First-principles data

| Compound | Space group | Functional | PBEsol gap of the bands other than f, at the valence in the Hubbard-I limit [eV] |
|---|---|---|---|
| EuSbSiO6 | P312 | DFT-PBEsol | 3.9 |
| Al2 La3 Sm1 | Pmc21, #26 | DFT-PBEsol | 0.0 |
| C2 Co1 U1 | P4/nmm, #129 | DFT-PBEsol | 0.0 |
| Al4 Mo2 Sm1 | I4/mmm, #139 | DFT-PBEsol | 0.0 |